* AlInO3 (#221), at 9 GPa: DFT-PBE density of electronic states g(E) within roughly 0.2 eV on either side of the Fermi level 0.227 states/eV per atom